Computed values

With r²SCAN, we obtain for GaRh3Zn2 (Cmmm, orthorhombic) a volumetric mass density of 10.57 g cm⁻³, a decomposition energy ΔEd (compound minus competing phases) of 1 meV per atom, a crystal binding energy relative to isolated atoms of 4.29 eV/atom and a N(EF) of 0.32 per eV per atom. With r²SCAN, we obtain for Ba3O4Zn (Pnma, orthorhombic) a volumetric mass density of 6.31 g cm⁻³, a decomposition energy ΔEd (compound minus competing phases) of 86 meV per atom and a crystal binding energy relative to isolated atoms of 4.81 eV/atom. Calculations on Hf4N4Ti (I4/m, tetragonal) with r²SCAN yield a volumetric mass density of 12.13 g cm⁻³, a decomposition energy ΔEd (compound minus competing phases) of 53 meV per atom, a crystal binding energy relative to isolated atoms of 7.19 eV/atom and a N(EF) of 0.40 per eV per atom. With r²SCAN+U, we obtain for F6Mg2Mn (P-31m, trigonal) a volumetric mass density of 3.49 g cm⁻³ and a decomposition energy ΔEd (compound minus competing phases) of 23 meV per atom. Calculations on Cu5DyGa7 (Imm2, orthorhombic) with r²SCAN yield a volumetric mass density of 8.42 g cm⁻³, a decomposition energy ΔEd (compound minus competing phases) of 20 meV per atom and a N(EF) of 0.23 per eV per atom. Calculations on Mg2MnO6W (P21/c, monoclinic) with r²SCAN yield a volumetric mass density of 6.01 g cm⁻³, a decomposition energy ΔEd (compound minus competing phases) of 67 meV per atom and a crystal binding energy relative to isolated atoms of 5.67 eV/atom. Calculations on N3ScY2 (P-3m1, trigonal) with r²SCAN+rVV10 yield a volumetric mass density of 5.44 g cm⁻³, a decomposition energy ΔEd (compound minus competing phases) of 51 meV per atom and a crystal binding energy relative to isolated atoms of 6.61 eV/atom. With r²SCAN+rVV10, we obtain for CuO4Ru (Pnc2, orthorhombic) a volumetric mass density of 6.40 g cm⁻³, a decomposition energy ΔEd (compound minus competing phases) of 30 meV per atom, a crystal binding energy relative to isolated atoms of 4.60 eV/atom and a N(EF) of 0.17 per eV per atom. With r²SCAN+rVV10, we obtain for CuSc3 (Pnma, orthorhombic) a volumetric mass density of 3.98 g cm⁻³, a decomposition energy ΔEd (compound minus competing phases) of 20 meV per atom, a crystal binding energy relative to isolated atoms of 4.32 eV/atom and a N(EF) of 0.37 per eV per atom. Calculations on NbPt3Ta2 (Pmma, orthorhombic) with r²SCAN yield a volumetric mass density of 17.82 g cm⁻³, a decomposition energy ΔEd (compound minus competing phases) of 4 meV per atom, a crystal binding energy relative to isolated atoms of 7.26 eV/atom and a N(EF) of 0.47 per eV per atom. Calculations on InS6Sc3 (C2/c, monoclinic) with r²SCAN+rVV10 yield a volumetric mass density of 3.42 g cm⁻³, a decomposition energy ΔEd (compound minus competing phases) of 27 meV per atom and a crystal binding energy relative to isolated atoms of 5.20 eV/atom. With r²SCAN, we obtain for Fe3Pd8 (C2/m) a volumetric mass density of 10.71 g cm⁻³, a decomposition energy ΔEd (compound minus competing phases) of 7 meV per atom, a crystal binding energy relative to isolated atoms of 4.40 eV/atom and a N(EF) of 0.48 per eV per atom.